Simulation summary

With G0W0@ωB97X-D3(BJ)//ωB97X-D3(BJ), we obtain for gaseous InMe(OEt) (name: ethoxo(methyl)indium) (remark: not checked against measurements) an ionisation energy of occupied level 7, counted from the highest, degenerate levels grouped of 12.9 eV, an ionisation energy of occupied level 8, counted from the highest, degenerate levels grouped of 13.2 eV, an ionisation energy of occupied level 9, counted from the highest, degenerate levels grouped of 13.9 eV, an ionisation energy of occupied level 10, counted from the highest, degenerate levels grouped of 14.1 eV, an ionisation energy of occupied level 11, counted from the highest, degenerate levels grouped of 14.1 eV and an ionisation energy of occupied level 12, counted from the highest, degenerate levels grouped of 15.0 eV.